Calculated properties

Calculations on the first-order saddle point along the gas-phase oxidative-addition pathway from RhCl(CO) + HF to RhHClF(CO) (singlet path) with ωB97X-D3(BJ) yield a F···H separation in the bond undergoing cleavage of 1.38 Å, a Mayer bond order of the breaking F–H bond of 0.28, a distance between the Rh and F atoms of the bond being made of 2.03 Å, a Rh–F Mayer bond order (forming bond) of 0.47, a distance between the Rh and H atoms of the bond being made of 1.56 Å and a Rh–H Mayer bond order (forming bond) of 0.66.